Computed values

Compound, System, Theory, Remark, ¹⁷O quadrupole coupling constant (C_Q) [MHz], Asymmetry ηQ of the quadrupole coupling tensor
underdense amorphous InGaZnO₄ of density 5.53 g/cm³, "O atom (bonded to 1 In, 1 Ga and 2 Zn; 3.42 Å from the defect) at an O vacancy (charge +2; the missing O was bonded to 1 Ga and 3 Zn; nearest metals Ga at 2.3 Å, Zn at 2.6 Å, Zn at 3.1 Å, Zn at 3.5 Å and Ga at 3.6 Å)", r²SCAN, "such values missed their lab check; a learned potential made the glass; the sign means little, as η is near 1", -2.27, 0.93